Computed values

Compound  Case  Functional  Remark  Result
the reaction HCOO* → HCO* + O* on Mo(110)  -  harmonic transition-state theory on r2SCAN+rVV10//rev-vdW-DF2  the same calculation in rev-vdW-DF2 missed its lab check on barriers  lg(k_fwd/s⁻¹) at 200 °C 10.7; lg(k_fwd/s⁻¹) at 300 °C 11.1; lg(k_fwd/s⁻¹) at 400 °C 11.4; lg(k_rev/s⁻¹) at 300 °C, site-normalised, unit coverages -3.3
monoclinic ZrO₂  complex formed by a Si-on-Zr substitution and a Ti-on-Zr substitution, charge 0, C1 symmetry, local vibrational mode: the 2nd highest of 3, mainly a stretch of O-Si  RPBE at r2SCAN's lattice  its lab check passed, but had no case like this; the structure may be metastable in r2SCAN  harmonic wavenumber 854 cm⁻¹